Simulation summary

Calculations on Ir₂Sn₂SeS (space group Pc) (superlattice with a 2 + 2 repeat) with GGA-PBEsol (remark: doubtful) yield a hole mass (harmonic mean over directions) of 0.342 m_e.

Calculations on Ga₂Se₂Te (space group I4₁md) with LDA (remark: doubtful) yield a hole mass (harmonic mean over directions) of 0.411 m_e.

With MS0, we obtain for rhombohedral potassium niobium oxide (remark: doubtful) a hole mass (harmonic mean over directions) of 1.735 m_e.

Calculations on Rb2MnBr2Cl2 (space group I4/mmm) (1 + 1 superlattice) with r²SCAN (remark: not the ground state) yield a hole mass (harmonic mean over directions) of 0.635 m_e, a shear modulus (Hill average) of 9.72 GPa, a Young's modulus (Hill average) of 25.38 GPa, an elastic constant C11 of 41.81 GPa, an elastic constant C12 of 14.20 GPa and an elastic constant C13 of 11.70 GPa.